Computed values

α-cristobalite SiO2(101) surface with 4.9 single silanols/nm², etch step (*O)SiF3 + COF2(g) → *OCOF + SiF4(g) (COF2 breaking the last Si-O back bond; once the site has reacted with 2 HF), 1.63 nm² surface cell / rev-vdW-DF2//r2SCAN+rVV10 (remark: not checked against measurements) / energy change on adsorption of the intact reactant (negative if bound) -0.31 eV / reaction energy from separated reactants to separated products -0.32 eV / reaction energy E_rxn (separated reactants to separated products, best of the sites sampled) -0.40 eV / E(adsorbed products) − E(separated reactants) -0.48 eV / E_des of the gaseous product 0.16 eV
a free-standing (011) film of 8 cation layers cut from polar orthorhombic (Pca21) HfO2, polar axis c, 1×2 cell, with 3 × (F⁻ added on the positive face and O replaced by F on the negative face) per 74 Å² cell / r2SCAN+rVV10 (remark: not checked against measurements; it may have no barrier to the lower form; only metastable) / mean Bader charge of the cations in cation layer 1 from the face the polarization points toward 2.63 e / mean Bader charge of the cations in cation layer 2 from the face the polarization points toward 2.66 e / mean Bader charge of the cations in cation layer 3 from the face the polarization points toward 2.66 e / mean Bader charge of the cations in cation layer 4 from the face the polarization points toward 2.66 e / mean Bader charge of the cations in cation layer 5 from the face the polarization points toward 2.66 e / mean Bader charge of the cations in cation layer 6 from the face the polarization points toward 2.65 e
amorphous Al2O3 with 7.2 OH groups/nm², C atom (bonded to H, N and C; one of 2 alike) of intact adsorbed pyridine, θ = 0.90 nm⁻² / HSE06 ΔSCF on r2SCAN+rVV10 geometries (remark: not checked against measurements; one small patch, and a learned potential made the glass; the surface is metastable, as it has a lower form; less sure, as electrons probably drifted into a level that the hole pulls down) / core-level C 1s binding-energy shift (relative to C bonded to H, N and C in gaseous pyridine) 0.30 eV
a-InGaZnO4 model prepared by cooling at 270 K/ps, O atom (neighbours Zn at 1.85 Å (which has 4 O), Zn at 1.92 Å (4 O), In at 2.08 Å (6 O)), defect-free, melt-quenched sample 2, broadened by 1 eV, energy scale aligned to the experimental peak of ZnO / LAK with a full core hole on r2SCAN geometries (remark: not checked against measurements; a learned potential made the glass) / σ_peak (O K-edge absorption, 1st of 4 peaks) 0.89 Mb / cross section at the 2nd of 4 maxima in the O K-edge NEXAFS 0.71 Mb / peak absorption cross section σ_peak at the oxygen K edge (3rd peak out of 4) 0.45 Mb / O K-edge absorption cross section at the 4th of 4 peaks 0.50 Mb
Si(OEt)4 adsorbed on bare Mo(110), not dissociated, surface concentration 0.89E14 cm-2 / r2SCAN+rVV10 (remark: partly dissociated, with a bond stretched by over 18%) / shortest adsorbate–surface Si–Mo distance 2.58 angstrom / shortest adsorbate–surface O–Mo distance 2.18 angstrom / maximum change in Si–O bond length upon adsorption 0.318 angstrom / maximum change in C–O bond length upon adsorption 0.031 angstrom / maximum change in C–H bond length upon adsorption 0.018 angstrom
otherwise H-terminated Si(110), band of the Si-H stretch of SiH bonded to two Cl and Ge (one mode per cell) at the reacting site after the step SiH2Cl2(g) → SiHCl2* + H* (at two bonded surface atoms (bare Ge and bare Ge)), cell area 1.3 nm² / rev-vdW-DF2 (remark: not checked against measurements; the product may have lower forms) / infrared band strength per cell for out-of-plane polarisation 0.3 km/mol
gaseous Ru(C4H6)(CO)3, name: (butadiene)tricarbonylruthenium / binary-encounter-Bethe (BEB) theory on Hartree-Fock orbitals with an ωB97M-V threshold (remark: not checked against measurements; Hartree-Fock's electronic state may differ from DFT's) / total electron ionization cross section at 70 eV 21.1 Å² / total electron ionization cross section at 100 eV 21.2 Å² / total electron ionization cross section at 200 eV 17.7 Å² / total electron ionization cross section at 500 eV 10.8 Å² / total electron ionization cross section at 1000 eV 6.63 Å²
sixfold-coordinated site on ScF3(100), reaction Sc* + 3 F* + 2 CH4(g) → Sc vacancy + ScF(CH3)2(g) + 2 HF(g) at a top Sc atom (originally bonded to 6 F), 1.62 nm² surface cell / ωB97M-V//r2SCAN+rVV10 (remark: r2SCAN+rVV10 missed its lab check on which materials etch; includes a rearrangement of the surface; the vacancy's form may be peculiar to r2SCAN+rVV10) / ΔE_rxn per atom removed (overall reaction) 9.81 eV
Ti at the (10-13)[1-210] symmetric tilt grain boundary in hcp Ru, substituting for Ru, 1.5 solute atoms per nm² / LAK + Landauer transport (remark: the same calculation in r2SCAN missed its lab check on pure metals' clean boundaries; may not be converged) / solute-induced increase in specific grain boundary resistance 0.076 fΩ m² / resistance-area product 0.394 fΩ m² / 1 − T̄ (T̄ = mean electron transmission probability) 41.1 % / Landauer conductance per unit area 1.043 ×10¹⁵ S/m²
uncovered AlN (10-10) crystal face, etch step CH3F(g) → CH3 (on 1 N) + F (on 1 Al) (CH3F breaking its C-F bond), 0.93 nm² surface cell / transition-state theory on r2SCAN+rVV10 (remark: not checked against measurements) / log10 of the elementary-step rate per free surface site in s⁻¹ from the gas at p = 1 Torr and T = 250 °C 3.3 / log10 of the elementary-step rate per free surface site in s⁻¹ from the gas at p = 1 Torr and T = 600 °C 3.3 / log10 of the elementary-step rate constant in s⁻¹ from the adsorbed state at T = 25 °C -1.7 / log10 of the elementary-step rate constant in s⁻¹ from the adsorbed state at T = 250 °C 4.5 / log10 of the elementary-step rate constant in s⁻¹ from the adsorbed state at T = 600 °C 7.8
amorphous Si3N4 with 4.3 NH2 and 4.3 NH per 100 Å² of surface, reaction [C4H11N]* + MoO2Cl2 → [C4H11N]·MoO2Cl2 at a full inhibitor layer of butylamine (bound by BuNH2 → C4H11N*; 1.7 per nm²), less one molecule per cell,, 1.16 nm² supercell / HSE06-D3(BJ)//r2SCAN+rVV10 (remark: not checked against measurements; its edge-sharing tetrahedra may be unusually reactive; one patch of a glass that a learned potential made; the reference layer relaxed to a lower form; the slab has a lower form) / transition-state energy relative to the separated reactants 0.28 eV / E_a from the adsorbed state 2.15 eV / ΔE, separated reactants → adsorbed products -0.33 eV / reaction energy from the separated reactants to the separated products 0.86 eV
bare Ir(111) surface, N atom (bonded to 2 C and Si, and to Ir of the surface; one of 2 alike) of intact adsorbed SiMe2(NMe2)2, θ = 0.98 nm⁻² / RPBE ΔSCF on r2SCAN+rVV10 geometries (remark: its lab check passed, but had no case like this) / N 1s binding energy (referenced to the Fermi level, calibrated to one measured line) 399.61 eV
the reaction Hf(N(CH3)2)2(NH)* + H* → Hf(N(CH3)2)(NH)* + HN(CH3)2* on Hf/N-terminated HfN(100) / harmonic transition-state theory on optB88-vdW//rev-vdW-DF2 (remark: the same calculation in rev-vdW-DF2 missed its lab check on barriers; the program warned about an electronic state; the saddle is only one stage's, and another may be higher; DFT didn't follow the whole path) / log10 of the forward rate coefficient in s⁻¹ per surface site at 200 °C, for unit coverages of the reactants -13.1 / log10 of the forward rate coefficient in s⁻¹ per surface site at 300 °C, for unit coverages of the reactants -8.2 / log10 of the forward rate coefficient in s⁻¹ per surface site at 400 °C, for unit coverages of the reactants -4.8 / log10 of the backward rate constant in site⁻¹ s⁻¹ at 300 °C and unit coverages 1.8